Within SOGGA, Sr2AuSb (Fm-3m, No. 225) is found to have a formation energy of -0.85 eV/atom.